Computed values

Compound; Space group; System; Method; Remark; Highest zone-center phonon [cm⁻¹]
La2Pt4InPb3; P-4m2; -; PET-MAD-S 1.6 (machine-learned potential); without LO-TO splitting; 166
La4Ni3PdO10; P-1; -; PET-OMat-S (machine-learned potential); without LO-TO splitting; 615
trigonal Ru-Rh-Ni compound Ru4RhNi; #156; -; PET-OMat-S (machine-learned potential); without LO-TO splitting; 266
tetragonal calcium lead selenide (Ca3PbSe4); #123; -; vdW-DF-cx; without LO-TO splitting; 205
rhombohedral Pt-Cu-Ni compound Pt5Cu2Ni; #166; -; MACE-MPA-0 (machine-learned potential); without LO-TO splitting; 212
In2AlB2N5; R3m; -; PET-OMat-S (machine-learned potential); without LO-TO splitting; 1214
rhombohedral zirconium titanium molybdenum nitride (ZrTi2MoN4); #160; -; PET-MAD-S 1.6 (machine-learned potential); without LO-TO splitting; 567
ErCuO3; R-3c; -; SevenNet-0 (machine-learned potential); "not the ground state; without LO-TO splitting"; 563
tetragonal palladium germanide (Pd8Ge); #139; -; GFN1-xTB (tight binding); "doubtful: it relaxed to a cell whose proportions differ from the given one's by over 8%; without LO-TO splitting"; 175
orthorhombic ordered Cu2HgSn0.5Ge0.5Te4; #38; -; MACE-MPA-0 (machine-learned potential); without LO-TO splitting; 185
CaTl2Bi2; I4/mmm; -; PET-MAD-S 1.6 (machine-learned potential); without LO-TO splitting; 116
CaTaNO2; P4mm; -; HISS+SOC; without LO-TO splitting; 848
Co3Pd2Si5; C2/m; -; MACE-MPA-0 (machine-learned potential); without LO-TO splitting; 402
CuAu-ordered GaP0.5As0.5; -; -; GFN1-xTB (tight binding); without LO-TO splitting; 294
MgZn3STe3; R3m; -; PET-OMat-S (machine-learned potential); without LO-TO splitting; 305
AuBe5-type UNi5; -; +3% biaxial strain in the (001) plane, other dimensions held; MACE-MPA-0 (machine-learned potential); without LO-TO splitting; 302
monoclinic Ta-Cu compound TaCu5; #12; -; MACE-MPA-0 (machine-learned potential); without LO-TO splitting; 213
hexagonal K3Bi; #194; -; PET-OMAD-S+D3(BJ) (machine-learned potential); without LO-TO splitting; 138
rhombohedral Ce-Rh-Al compound Ce2Rh3Al; #166; -; r2SCAN meta-GGA; without LO-TO splitting; 374
FeNi5; P-62m; -; r2SCAN meta-GGA; without LO-TO splitting; 293
monoclinic C8H18N2O4; #12; at 1.5 GPa; HSE06+D3(BJ); without LO-TO splitting; 3184
InBr2I; P63/mmc; -; DFT (PBEsol); "doubtful: it relaxed to a cell whose proportions differ from the given one's by over 8%; without LO-TO splitting"; 201
trigonal VMoSiC3; #156; -; PET-OMat-S (machine-learned potential); without LO-TO splitting; 749
tetragonal Ti2IrPtNi2Zn2; #115; -; PET-OMat-S (machine-learned potential); without LO-TO splitting; 278